Simulation summary

harmonic transition-state theory on RPBE//rev-vdW-DF2 gives Al(C2H5)2* + CoCl2* → Al(C2H5)2Cl* + CoCl* on CoAl(110) (Al/Co termination) (remark: the program warned about an electronic state; the saddle has no imaginary mode on a rigid slab; close to its periodic image, so may depend on the cell's size; the saddle is only one stage's, and another may be higher; the barrier may be too low, as DFT didn't follow the whole path; DFT didn't follow the whole path) a log10(k_rev/s⁻¹) at 300 °C, per site at unit coverages of 3.8.
harmonic transition-state theory on optB88-vdW//rev-vdW-DF2 predicts that the reaction SiH2I* → SiH2* + I* on Si/Ti-terminated C54-TiSi2(131) (axes a < b < c) (remark: the same calculation in rev-vdW-DF2 missed its lab check on barriers; no saddle was found on the path) has a log10(k_rev/s⁻¹) at 300 °C, per site at unit coverages of 7.1.
harmonic transition-state theory on RPBE//rev-vdW-DF2 predicts that the H-transfer step from adsorbed AlHF to the Rh(111) surface, AlHF* → AlF* + H* has a log10(k_rev/s⁻¹) at 300 °C, per site at unit coverages of 12.7.
harmonic transition-state theory on optB88-vdW//rev-vdW-DF2 gives the reaction MoH2Cp2* + O* → MoH2(cyclo[CCHCHCHCH])(Cp)* + OH* on Mo(110) (remark: the same calculation in rev-vdW-DF2 missed its lab check on barriers) a log10(k_rev/s⁻¹) at 300 °C, per site at unit coverages of 1.6.
harmonic transition-state theory on r2SCAN+rVV10//rev-vdW-DF2 gives Ti(CH3CH(CH3)O)(NH3)* → Ti(NH3)* + CH3CH(CH3)O* on the N/Ti-terminated TiN(100) surface (remark: the same calculation in rev-vdW-DF2 missed its lab check on barriers; a lower minimum than the products' lies just after the saddle) a log10(k_rev/s⁻¹) at 300 °C, per site at unit coverages of 13.1.
harmonic transition-state theory on rev-vdW-DF2 gives the elementary step AlH2Cl* → AlHCl* + H* at the Al/Rh-terminated (110) surface of RhAl (remark: this method missed its lab check on barriers; a bond is so stretched that an adsorbate may be little more than its pieces; an earlier saddle may be higher) a log10(k_rev/s⁻¹) at 300 °C, per site at unit coverages of 11.7.
harmonic transition-state theory on RPBE//rev-vdW-DF2 gives dissociation of adsorbed cyclo[CH2CH2CH2CH2CH2] into cyclo[CH2CH2CH2CH2CH]* and H* on Al/Sc-terminated Al3Sc(111) a log10(k_rev/s⁻¹) at 300 °C, per site at unit coverages of 5.2 and a common logarithm of the reaction probability per molecule striking the surface from the gas at 300 °C of -16.7.
harmonic transition-state theory on rev-vdW-DF2 predicts that CH2OH* → CH2* + OH* on Si-terminated TaSi2(10-12) (remark: this method missed its lab check on barriers; the surface itself rearranges) has a log10(k_rev/s⁻¹) at 300 °C, per site at unit coverages of -4.3.
harmonic transition-state theory on r2SCAN+rVV10//rev-vdW-DF2 gives the reaction TiI* → Ti* + I* on Si/Ti-terminated Ti5Si3(0001) (remark: the same calculation in rev-vdW-DF2 missed its lab check on barriers; run without spin, with rev-vdW-DF2's change with spin added; the program warned about an electronic state; the saddle has no imaginary mode on a rigid slab) a log10(k_rev/s⁻¹) at 300 °C, per site at unit coverages of 8.1.
harmonic transition-state theory on optB88-vdW//rev-vdW-DF2 gives the transfer of one oxygen atom from HCOOH* to the surface, leaving CHOH*, on Ru(0001) initially covered with 1.3 EtCp groups/nm² (surface cell area 1.59 nm²) (remark: the same calculation in rev-vdW-DF2 missed its lab check on clean surfaces' barriers; an adsorbed state may be short-lived) a log10(k_rev/s⁻¹) at 300 °C, per site at unit coverages of 2.9.
harmonic transition-state theory on optB88-vdW//rev-vdW-DF2 gives the reaction AlCl2* + CuI* → AlCl2I* + Cu* on Al-terminated θ-CuAl2(001) (remark: the same calculation in rev-vdW-DF2 missed its lab check on barriers; the surface itself rearranges; the saddle is only one stage's, and another may be higher; DFT didn't follow the whole path) a log10(k_rev/s⁻¹) at 300 °C, per site at unit coverages of 9.0.
harmonic transition-state theory on rev-vdW-DF2 gives the hexagonal MoSi2(10-11) surface reaction MoH2(ad) + H(ad) → MoH(ad) + H2(ad) (Si termination) (remark: this method missed its lab check on barriers; the saddle is only one stage's, and another may be higher; DFT didn't follow the whole path) a log10(k_rev/s⁻¹) at 300 °C, per site at unit coverages of 10.1.
harmonic transition-state theory on optB88-vdW//rev-vdW-DF2 predicts that SiCl3N(C(CH3)(NCH3))(CH3)* → SiCl2N(C(CH3)(NCH3))(CH3)* + Cl* on the Si-terminated NiSi2(111) surface (remark: the same calculation in rev-vdW-DF2 missed its lab check on barriers; the saddle is mainly another motion than the bond's breaking) has a log10(k_rev/s⁻¹) at 300 °C, per site at unit coverages of -0.8 and a common logarithm of the reaction probability per molecule striking the surface from the gas at 300 °C of -3.5.
harmonic transition-state theory on rev-vdW-DF2 gives the elementary step *CH2NC → *CHNC + *H over Sc/Si-terminated ScSi(010) (lattice parameters ordered c < a < b) (remark: this method missed its lab check on barriers; the program warned about an electronic state) a log10(k_rev/s⁻¹) at 300 °C, per site at unit coverages of 6.2.
harmonic transition-state theory on optB88-vdW//rev-vdW-DF2 gives the formation of Mo(NH)Br* and H* from Mo(NH2)Br* on the Mo/N-terminated β-Mo2N(001) slab (remark: the same calculation in rev-vdW-DF2 missed its lab check on barriers) a log10(k_rev/s⁻¹) at 300 °C, per site at unit coverages of 1.8.
harmonic transition-state theory on optB88-vdW//rev-vdW-DF2 predicts that the reaction SiHC(CH3)(NCH3)2* → Me-amd* + SiH* on Ir(111) (Me-amd: N,N'-dimethylacetamidinate) (remark: the same calculation in rev-vdW-DF2 missed its lab check on barriers; no saddle, as the path falls straight to the products; a reactant or product has no intact minimum) has a log10(k_rev/s⁻¹) at 300 °C, per site at unit coverages of -5.0.